Within r²SCAN with HSE06 band edges, Sb on the Ge site (SbGe) in wurtzite-stannite Cu2HgGeS4 is found to have a 300 K emission peak width (FWHM) for capture of a VBM hole by the 0 charge state of 0.32 eV.
Within r²SCAN+rVV10, the (110) surface of Y4PTe3 (Cmmm) (ending in half a plane of Te over Y) is found to have a mean tensile surface stress (τ11 + τ22)/2 of 1.0 N/m.
Within r²SCAN+U, CrVO4-type FeVO4(001) surface (terminated by a half-occupied layer of Fe, with O beneath, from the bulk band edges) is found to have an electron affinity (EA) of 5.04 eV.
Te vacancy in AgCd2AlTe4 (I-42m) (in the growth that favours it most) was studied in r²SCAN+rVV10 with HSE06 band edges, where its defect formation enthalpy with the Fermi energy at midgap equals 2.42 eV.